Calculated properties

## LaOSe (space group Cmce)
DFT-r2SCAN results
elastic constant (C44): 66.0 GPa
elastic constant (C55): 30.1 GPa
elastic constant (C66): 29.3 GPa

## Sc6P2Se3S (space group #12)
DFT-r2SCAN results
elastic constant (C44): 88.3 GPa
elastic constant (C55): 56.2 GPa
elastic constant (C66): 49.9 GPa
elastic constant (C15): 16.7 GPa
elastic constant (C25): -9.2 GPa
elastic constant (C35): -8.0 GPa

## Ca2AuGa3Al4 (space group P-4m2)
DFT-r2SCAN results
elastic constant (C11): 101 GPa
elastic constant (C12): 55.2 GPa
elastic constant (C13): 42.1 GPa
elastic constant (C33): 152 GPa
elastic constant (C44): 37.8 GPa
elastic constant (C66): 33.3 GPa

## C20H14F4I2N2O4 (space group #2)
r²SCAN+rVV10 results
elastic constant (C44): 9.4 GPa
elastic constant (C55): 7.1 GPa
elastic constant (C66): 5.9 GPa
elastic constant (C14): 0.8 GPa
elastic constant (C15): 0.5 GPa
elastic constant (C16): -0.1 GPa